First-principles data

- VFeB4 (P6/mmm): DFT-r2SCAN ε_2 at 0.5 eV excluding the intraband (Drude) term 69, ε_2 at 0.75 eV excluding the intraband (Drude) term 51, ε_2 at 1 eV excluding the intraband (Drude) term 46, ε_2 at 1.25 eV excluding the intraband (Drude) term 49, ε_2 at 1.5 eV excluding the intraband (Drude) term 41, ε_2 at 2 eV excluding the intraband (Drude) term 30
- C15H11ClO2 (P21, monoclinic): r²SCAN+rVV10 number of electrons in occupied 3p states per Cl atom 5.1, VBM-referenced center of mass of the occupied Cl 3p partial DOS -2.87 eV